First-principles data

Hf interstitial near the m-HfO₂(001)/a-SiO₂ interface, 1.1 Å into the amorphous SiO2 from interface 2, bonded to 5 O at charge +4, bonded to 6 O at charge -2, Fermi level at the VBM of monoclinic HfO2, against hcp Hf by HSE06 (remark: one site in one model; includes a wider rearrangement of the stack; the defect moves or rebonds away from this site; a hybrid's energy for a metal is a doubtful reference; not checked against measurements) -> formation energy of the +3 charge state -10.92 eV, formation energy of the +2 charge state -8.45 eV, formation energy of the +1 charge state -3.84 eV, formation energy of the 0 charge state -0.20 eV, formation energy of the -1 charge state 5.57 eV, formation energy of the -2 charge state 11.06 eV
CHCCC adsorbed on Mo(110) by optB88-vdW//rev-vdW-DF2 (remark: the same calculation in rev-vdW-DF2 missed its lab check) -> formation energy w.r.t. CH₄(g) + H₂(g) 3.73 eV
atomic Si adsorbed on Rh(111) by optB88-vdW//rev-vdW-DF2 (remark: the same calculation in rev-vdW-DF2 missed its lab check) -> formation energy w.r.t. SiH₄(g) + H₂(g) -1.37 eV
SiIN(C(CH3)(NCH3))(CH3) adsorbed on Co/Si-terminated CoSi(100) by RPBE//rev-vdW-DF2 (remark: the same calculation in rev-vdW-DF2 missed its lab check; an adsorbate has partly split; close to its periodic image, so may depend on the cell's size) -> formation energy w.r.t. CH₄(g), NH₃(g), SiH₄(g), HI(g) and H₂(g) 3.58 eV
F on O's site in amorphous In-Zn oxide (In:Zn = 1:5), at an O site originally bonded to Zn at 1.96 Å, Zn at 1.98 Å, Zn at 2.00 Å, In at 2.23 Å, Fermi level at the conduction band minimum, against ½F2 and ½O2 by r2SCAN (remark: a learned potential made the glass; not checked against measurements; one site in one model) -> energy required to form the defect in charge state +1 -1.16 eV
CHNH adsorbed on Al-terminated γ-TiAl(110) by rev-vdW-DF2 (remark: this method missed its lab check) -> formation energy relative to CH₄(g), NH₃(g) and H₂(g) 0.92 eV
SiH3 adsorbed on Si/Ti-terminated C54-TiSi2(131) (axes a < b < c) by r²SCAN+rVV10//rev-vdW-DF2 (remark: the same calculation in rev-vdW-DF2 missed its lab check) -> formation energy w.r.t. SiH₄(g) + H₂(g) -1.58 eV
Al(dmap)(CH3) adsorbed on Al-terminated θ-CuAl2(001), dmap: 1-dimethylamino-2-propoxide by RPBE//rev-vdW-DF2 (remark: the same calculation in rev-vdW-DF2 missed its lab check) -> E_form (ref. Al(s), CH₄(g), H₂O(g), NH₃(g), H₂(g)) 4.77 eV
HCO/Ru(101̄1) adsorption system by r²SCAN+rVV10//rev-vdW-DF2 (remark: the same calculation in rev-vdW-DF2 missed its lab check) -> formation energy relative to CH₄(g), H₂O(g) and H₂(g) 0.62 eV
one Cl atom replacing one O atom in amorphous In-Ga-Zn oxide (In:Ga:Zn atomic ratio 4:1:1), site-averaged, Fermi level at the conduction band minimum (n-type limit), ½Cl₂ and ½O₂ references by HSE06 (relaxed in HSE06) (remark: a learned potential made the glass; not checked against measurements; some sites trap no further electrons) -> energy required to form the defect in charge state +1 1.76 eV
a-In-Ga-O (In:Ga = 1:5) containing an Cl_i defect, site where it sits as a chloride ion in charge state -1, Cl bonded to two Ga atoms at 2.38 and 2.56 Å, EF at the CBM, relative to ½Cl₂ by DD-PBE0 (remark: a learned potential made the glass; not checked against measurements; one site in one model; includes a lasting rearrangement of the glass) -> energy required to form the defect in charge state -1 -1.29 eV
H_i in a-In-Ga-Zn-O (In:Ga:Zn = 2:1:2), mean over 8 sites with 1 In + 1 Zn around the site, Fermi level at the conduction band minimum, against ½H2 by HSE06 (remark: a learned potential made the glass; not checked against measurements) -> DFE in charge state -1 (hydride only in charge state -1) 0.96 eV
interstitial Cl in amorphous Ga-Zn oxide (Ga:Zn = 1:1), at a site where it rests at charge -1 as a chloride ion, with Cl bonded to Zn at 2.32 Å, Ga at 2.63 Å, Fermi level at the conduction band minimum, against ½Cl2 by r2SCAN (remark: a learned potential made the glass; not checked against measurements; one site in one model) -> energy required to form the defect in charge state -1 -1.42 eV
one N atom replacing one O atom in amorphous In-Ga-Zn oxide (In:Ga:Zn atomic ratio 1:2:1), fourfold oxygen site, bonds before substitution 1.93, 1.94 and 2.01 Å to Zn and 2.02 Å to Ga, εF at the CBM, ½N₂ and ½O₂ as references by HISS (remark: a learned potential made the glass; not checked against measurements, and a related check on crystals missed; a single hole may be bound too weakly; one site in one model) -> energy required to form the defect in charge state 0 5.05 eV
one N atom replacing one O atom in amorphous In-Ga-Zn oxide (In:Ga:Zn atomic ratio 1:4:1), at an O site with original Ga–O bond lengths of 1.83, 1.92 and 2.15 Å, EF at the CBM, referenced to ½N₂ and ½O₂ by HSE06 (remark: a learned potential made the glass; not checked against measurements, and a related check on crystals missed; a single hole may be bound too weakly; one site in one model) -> energy required to form the defect in charge state 0 4.66 eV
N_O in a-InGaZnO₄, EF = EC, μ = ½E(N₂) and ½E(O₂), site with original d(O–Ga) = 1.86 Å, d(O–Zn) = 1.97 Å, d(O–In) = 2.21 Å by r2SCAN (remark: a learned potential made the glass; not checked against measurements, and a related check on crystals missed; a single hole may be bound too weakly; one site in one model) -> energy required to form the defect in charge state 0 4.71 eV